HSEsol predicts that YNb2Al4 (space group I4/mmm) has a lowest optical phonon at the zone centre (negative if imaginary) of 136.7 cm⁻¹. SevenNet-0 (machine-learned potential) gives CdKPS₄ (space group I-4) a lowest optical phonon at the zone centre (negative if imaginary) of -34.17 cm⁻¹. r²SCAN predicts that Pd₂CuGa intermetallic (space group P4/mmm) (under biaxial strain of +1.6% in the (001) plane, other dimensions fixed) has a lowest optical phonon at the zone centre (negative if imaginary) of 99.14 cm⁻¹. rVV10 gives C₄H₄TlI₃N₂ (space group P-1) a lowest optical phonon at the zone centre (negative if imaginary) of 19.89 cm⁻¹. HSE06+D3(BJ) predicts that C2H4N2S2 (space group P21/c) (at 2 GPa) has a lowest optical phonon at the zone centre (negative if imaginary) of 76.53 cm⁻¹. GFN1-xTB (tight binding) predicts that Pt7Ag (space group Fm-3m) has a lowest optical phonon at the zone centre (negative if imaginary) of 81.20 cm⁻¹. PET-OMat-S (machine-learned potential) predicts that Tl₃AgH₄ (thallium silver hydride) (space group Imm2) has a lowest optical phonon at the zone centre (negative if imaginary) of 24.63 cm⁻¹. PET-OMat-S (machine-learned potential) gives ScTaMoIr (space group F-43m) a lowest optical phonon at the zone centre (negative if imaginary) of 136.9 cm⁻¹. PBEsol predicts that Pb2TeS (space group P4/mmm) has a lowest optical phonon at the zone centre (negative if imaginary) of -69.95 cm⁻¹. r²SCAN predicts that SeSiTi (space group P4/nmm) (cell parameters taken from ZrSiSe) has a lowest optical phonon at the zone centre (negative if imaginary) of 98.95 cm⁻¹. PET-OMat-S (machine-learned potential) gives Cu₂MnSSe₃Si (space group Cm) a lowest optical phonon at the zone centre (negative if imaginary) of 60.02 cm⁻¹. PET-OMat-S (machine-learned potential) predicts that CuSnBi intermetallic (space group Fddd) has a lowest optical phonon at the zone centre (negative if imaginary) of 20.02 cm⁻¹.